Computed values

PET-OMat-S+D3(BJ) (machine-learned potential) gives Sn2HfS6 (space group R-3) (remark: without LO-TO splitting) a highest zone-center phonon of 326 cm⁻¹.
MACE-MPA-0+D3(BJ) (machine-learned potential) predicts that ordered InP0.8As0.2 (space group I-4m2) (remark: without LO-TO splitting) has a highest zone-center phonon of 329 cm⁻¹.
PET-OMat-S (machine-learned potential) predicts that VNb3 (space group Pmma) (remark: without LO-TO splitting) has a highest zone-center phonon of 234 cm⁻¹.
PET-OMat-S (machine-learned potential) predicts that ZrHf4C2N3 (space group Imm2) (remark: without LO-TO splitting) has a highest zone-center phonon of 595 cm⁻¹.